Simulation summary

We ran r2SCAN on interstitial O at the interfaces of SiO2 with both polar surfaces of 4H-SiC (0.3 Å deep on the 4H-SiC side of interface 1, Si-face 4H-SiC(0001)/SiO2, 1 C + 1 Si bonds at q = 0, 4 Si bonds at q = -2) (remark: one site in one model; shallow levels aren't counted) and found that its stable net charge throughout the forbidden gap of the 4H polytype of SiC is 0.00 e.
When CoH on Co/Si-terminated CoSi2(110) is calculated with rev-vdW-DF2, the smallest bond length between Co of the adsorbate and Si of the surface is 2.38 angstrom, the minimum Co(ads)-Co(surf) bond distance is 2.65 angstrom and the cobalt–hydrogen bond length in the adsorbate is 1.49 angstrom.
When the band of the symmetric Si-C stretch of CH3 bonded to Si (mixed with the symmetric Si-O stretch of O bonded to two Si; motion of the slab's own bonds; one mode per cell) at the reacting site after the step O-H* + SiMe3Cl → O-SiMe2Cl* + CH4 on α-cristobalite SiO2(101) with 4.9 single silanols per nm² (1.6 nm² cell) is calculated with PBEsol (remark: such values missed their lab check in r2SCAN+rVV10; the product may have lower forms; less sure, as it couples to atoms that were held), the harmonic vibrational wavenumber ν̃ is 622 cm-1.
When S on O's site next to a vacancy of Ga in β-Ga2O3 (C2/m) (on the Ga site with 4 O neighbours at a mean 1.84 Å and the O site with 3 Ga neighbours at a mean 1.87 Å, net spin 1 μB at charge 0 and 0 μB at charge -1) is calculated with HISS (remark: the same atoms are lower as another defect; this method missed its lab check), the acceptor ionization energy (0/1-) is 3.55 eV and the (0/1-) CTL below the CBM is 1.84 eV.
We ran DD-r2SCAN on the N-Ga pair (N_O–Ga_Mg) in MgO (magnesium oxide) (minimum-energy configuration at every charge state) (remark: not checked against measurements) and found that its relaxation volume in charge state +1 with the Fermi level at the valence band maximum is 2.1 Å3 and its relaxation volume at charge +1, Fermi level at the bottom of the conduction band is 12.4 Å3.
We ran r2SCAN ΔSCF on an In atom (with a share of the trapped electrons; neighbours O at 2.11, 2.18, 2.22 and 2.47 Å; nearest metal Ga at 2.68 Å; 3.66 Å from the defect) at interstitial H (charge -1; as a hydroxyl; nearest metals Ga at 2.2 Å, Ga at 2.3 Å, Ga at 2.3 Å, Ga at 2.6 Å and Ga at 2.7 Å) in amorphous In-Ga oxide (In:Ga = 1:5) (remark: not checked against measurements; a learned potential made the glass; metals trap two of the electrons, and in HSE06 such forms are almost never as stable as charge +1; includes a lasting rearrangement of the glass; without the cell's charged background, about 0.2 eV higher per unit of positive charge) and found that its In 3d binding energy relative to the average for indium in the defect-free film is -0.37 eV.
We ran one-shot HSE06 on r2SCAN+rVV10 orbitals and geometries on a vacuum-separated HfO2 (011) slab containing 4 cation planes and constructed from the non-centrosymmetric orthorhombic structure (space group Pca2_1) (polar axis ∥ c, 1×2 cell (74 Å²), 1 O²⁻ per cell adsorbed on the (+) face and as many removed from the (−) face, signs from as-cut P) (remark: not checked against measurements; the film left that phase as it relaxed, and what it became depends on the search; the bare film is only metastable) and found that its reaction energy per pair of charges placed on the surfaces, relative to the clean slab (negative if favourable) is -2.711 eV.
We ran HISS on a La dopant on a Zr site (La_Zr) in HfZrO4 (HZO) (Pc) (total spin moment of 3 μB in the +2 charge state and 2 μB in the +1 charge state) (remark: the same atoms are lower as another defect; the spin is unsure) and found that its mass-weighted displacement ΔQ between charge states +2 and +1 is 3.59 amu^½ Å and its largest shift in atomic position between the relaxed +2 and +1 charge states is 0.18 angstrom.